Computed values

With r²SCAN, we obtain for the (100) surface of orthorhombic SnAs2 (space group #58) a surface energy of 0.3 J/m². With r2SCAN+rVV10, we obtain for the (101) surface of monoclinic CsWOF6 (space group #8) a surface energy of 0.3 J/m².